DFT results

Crystal  Case  Method  Remark  Result
Cu<sub>2</sub>O(100) model of the Cu native oxide, with 5.6 bridging OH sites per nm²  reaction O-H* + HfCp2Cl2 → O-Hf(C5H5)Cl2* + CpH (HfCp2Cl2 = dichlorobis(cyclopentadienyl)hafnium), 1.43 nm² surface unit cell  r2SCAN+rVV10  -  H-C distance at the transition state (a bond that the reaction forms) 1.35 Å; Hf-O distance at the transition state (a bond that the reaction forms) 2.04 Å; O-H distance at the transition state (a bond that the reaction breaks) 1.43 Å; lower bound on the transition state's imaginary frequency 1207 cm-1
pristine Ru(0001)  reaction C6H15O3Si* + H2 → Si(nPr)(OMe)3 + H* at a full inhibitor layer of trimethoxy(propyl)silane (bound by Si(nPr)(OMe)3 → SiC6H15O3* + ½ H2; 1.9 per nm²), 1.57 nm² surface unit cell  r2SCAN+rVV10  the reference surface relaxed to a lower form  H-C distance at the transition state (a bond that the reaction forms) 1.45 Å; H-H distance at the transition state (a bond that the reaction breaks) 2.32 Å; C-Ru distance at the transition state (a bond that the reaction breaks) 2.34 Å; O-Ru distance at the transition state (a bond that the reaction breaks, shorter of two) 2.30 Å; O-Ru distance at the transition state (a bond that the reaction breaks, longer of two) 2.31 Å; lower bound on the transition state's imaginary frequency 882 cm-1
pristine Mo(110)  reaction C2H3O* + H2O → C2H4O + OH* at a full inhibitor layer of acetic acid (bound by AcOH → C2H3O* + O* + ½ H2; 3.9 per nm²), 1.54 nm² surface unit cell  r2SCAN+rVV10  -  H-C distance at the transition state (a bond that the reaction forms) 1.42 Å; O-H distance at the transition state (a bond that the reaction breaks) 1.19 Å; C-Mo distance at the transition state (a bond that the reaction breaks, shortest of 3) 2.23 Å; C-Mo distance at the transition state (a bond that the reaction breaks, longest of 3) 2.43 Å; O-Mo distance at the transition state (a bond that the reaction breaks, shortest of 3) 2.03 Å; O-Mo distance at the transition state (a bond that the reaction breaks, longest of 3) 2.92 Å
amorphous MoO3 with 4.1 OH per nm² (a model of molybdenum's native oxide)  reaction O-H* + Ru(tmm)(CO)3 → O-Ru(CO)3(tmm·H)* (Ru(tmm)(CO)3 = tricarbonyl(trimethylenemethane)ruthenium), 1.46 nm² cell  r2SCAN+rVV10  one patch of a glass that a learned potential made  H-C distance at the transition state (a bond that the reaction forms) 1.38 Å; Ru-O distance at the transition state (a bond that the reaction forms) 3.14 Å; O-H distance at the transition state (a bond that the reaction breaks) 1.34 Å; lower bound on the transition state's imaginary frequency 1110 cm-1; zero-point correction to the transition-state energy (relative to the separated reactants) -0.10 eV